Simulation summary

WVSeSTe<sub>2</sub> [No. 156], 1/1 SL
functional: vdW-DF-C09
magnetic moment: 0.14 μB/atom

Fe<sub>2</sub>PtB<sub>3</sub> [No. 63]
functional: DFT-LDA
remark: not the ground state
magnetic moment: 0.18 μB/atom

Mn2S2TeSe [Pm], 1 + 1 superlattice
functional: rev-vdW-DF2
magnetic moment: 0.88 μB/atom

nickelous bromide, two-dimensional structure, parallel bilayer, Br-on-Ni stacking
functional: DFT-LDA
magnetic moment: 0.67 μB/atom